{"compound": "AsH3 adsorbed on bare Ti-terminated TiN(111)", "system": "1.08 intact molecules per nm²", "method": "rev-vdW-DF2", "remark": "at best metastable, as a reacted form is lower in r2SCAN+rVV10", "shortest As(adsorbate)-Ti(surface) bond length [Å]": 2.62}